Computed values

r²SCAN with independent particles and HSE06's gap, at 589 nm predicts that LiInSi2O6 (C2/c) (gap: HSE06, wavelength: 589, thickness: 500) has a refractive index at 589 nm, if that lies below the direct gap of 1.68 and a birefringence at 589 nm, if that lies below the direct gap of 0.022.
r²SCAN with independent particles and HSE06's gap, at 589 nm predicts that PrOS (Cmce) (gap: HSE06, wavelength: 589, thickness: 500) (remark: 4f levels left out) has a refractive index at 589 nm, if that lies below the direct gap of 2.37 and a birefringence at 589 nm, if that lies below the direct gap of 0.273.
r²SCAN+U with independent particles and HSE06's gap, at 589 nm predicts that FeIn(BO3)2 (R-3) (gap: HSE06, wavelength: 589, thickness: 500) has a refractive index at 589 nm, if that lies below the direct gap of 1.95 and a birefringence at 589 nm, if that lies below the direct gap of 0.096.
r²SCAN+U with independent particles and HSE06's gap, at 589 nm predicts that MnAlSiO5 (Pnnm) (gap: HSE06, wavelength: 589, thickness: 500) has a refractive index at 589 nm, if that lies below the direct gap of 1.77 and a birefringence at 589 nm, if that lies below the direct gap of 0.128.
r²SCAN with independent particles and HSE06's gap, at 589 nm predicts that BaZn2O3 (barium zinc oxide) (Immm) (gap: HSE06, wavelength: 589, thickness: 500) has a refractive index at 589 nm, if that lies below the direct gap of 2.05 and a birefringence at 589 nm, if that lies below the direct gap of 0.011.
r²SCAN with independent particles and HSE06's gap, at 589 nm gives Li23CuNb8O32 (Cm) (gap: HSE06, wavelength: 589, thickness: 500) a refractive index at 589 nm, if that lies below the direct gap of 2.02 and a birefringence at 589 nm, if that lies below the direct gap of 0.051.
r²SCAN+U with independent particles and r²SCAN+U's gap, at 589 nm gives BiZn2FeTi2(PO4)6 (R3) (gap: own, wavelength: 589, thickness: 500) a refractive index at 589 nm, if that lies below the direct gap of 2.05 and a birefringence at 589 nm, if that lies below the direct gap of 0.035.
r²SCAN with independent particles and HSE06's gap, at 589 nm predicts that pyrochlore yttrium dititanate (gap: HSE06, wavelength: 589, thickness: 500) has a refractive index at 589 nm, if that lies below the direct gap of 2.25 and a birefringence at 589 nm, if that lies below the direct gap of 0.000.
r²SCAN with independent particles and HSE06's gap, at 589 nm predicts that tristrontium tungstate (P2_1/c) (gap: HSE06, wavelength: 589, thickness: 500) has a refractive index at 589 nm, if that lies below the direct gap of 2.03 and a birefringence at 589 nm, if that lies below the direct gap of 0.021.
r²SCAN with independent particles and HSE06's gap, at 589 nm gives MnGa2Se4 (I-4) (gap: HSE06, wavelength: 589, thickness: 500) a refractive index at 589 nm, if that lies below the direct gap of 2.70 and a birefringence at 589 nm, if that lies below the direct gap of 0.009.
r²SCAN with independent particles and HSE06's gap, at 589 nm gives Cs2SiS3 (C2/m) (gap: HSE06, wavelength: 589, thickness: 500) a refractive index at 589 nm, if that lies below the direct gap of 1.93 and a birefringence at 589 nm, if that lies below the direct gap of 0.100.
r²SCAN with independent particles and HSE06's gap, at 589 nm predicts that B1 strontium oxide (gap: HSE06, wavelength: 589, thickness: 500) has a refractive index at 589 nm, if that lies below the direct gap of 1.86 and a birefringence at 589 nm, if that lies below the direct gap of 0.000.
r²SCAN+rVV10 with independent particles and G0W0's gap, at 589 nm gives Cs2BaP2O7 (P21/c) (gap: G0W0, wavelength: 589, thickness: 500) a refractive index at 589 nm, if that lies below the direct gap of 1.59 and a birefringence at 589 nm, if that lies below the direct gap of 0.023.
r²SCAN+rVV10 with independent particles and HSE06's gap, at 589 nm predicts that MgMnTe2 (magnesium manganese telluride) (P-4m2) (gap: HSE06, wavelength: 589, thickness: 500) has a refractive index at 589 nm, if that lies below the direct gap of 2.54 and a birefringence at 589 nm, if that lies below the direct gap of 0.044.
r²SCAN with independent particles and HSE06's gap, at 589 nm predicts that KYSiS4 (P2_1) (gap: HSE06, wavelength: 589, thickness: 500) has a refractive index at 589 nm, if that lies below the direct gap of 2.19 and a birefringence at 589 nm, if that lies below the direct gap of 0.098.
r²SCAN with independent particles and HSE06's gap, at 589 nm gives InAlO3 (indium aluminum oxide) (P6_3/mmc) (gap: HSE06, wavelength: 589, thickness: 500) a refractive index at 589 nm, if that lies below the direct gap of 1.87 and a birefringence at 589 nm, if that lies below the direct gap of 0.042.
r²SCAN with independent particles and HSE06's gap, at 589 nm gives calcium hexafluoroplatinate (R-3) (gap: HSE06, wavelength: 589, thickness: 500) a refractive index at 589 nm, if that lies below the direct gap of 1.60 and a birefringence at 589 nm, if that lies below the direct gap of 0.020.
r²SCAN+U with independent particles and HSE06's gap, at 589 nm predicts that double perovskite barium manganese tungstate (Fm-3m) (gap: HSE06, wavelength: 589, thickness: 500) has a refractive index at 589 nm, if that lies below the direct gap of 2.19 and a birefringence at 589 nm, if that lies below the direct gap of 0.000.
r²SCAN with independent particles and HSE06's gap, at 589 nm predicts that monoclinic strontium metaniobate (gap: HSE06, wavelength: 589, thickness: 500) has a refractive index at 589 nm, if that lies below the direct gap of 2.19 and a birefringence at 589 nm, if that lies below the direct gap of 0.122.
r²SCAN with independent particles and HSE06's gap, at 589 nm gives ilmenite-type lithium niobate (R-3) (gap: HSE06, wavelength: 589, thickness: 500) a refractive index at 589 nm, if that lies below the direct gap of 2.11 and a birefringence at 589 nm, if that lies below the direct gap of 0.262.
r²SCAN with independent particles and HSE06's gap, at 589 nm gives SrPbLa8Si6O26 (P3) (gap: HSE06, wavelength: 589, thickness: 500) a refractive index at 589 nm, if that lies below the direct gap of 1.88 and a birefringence at 589 nm, if that lies below the direct gap of 0.011.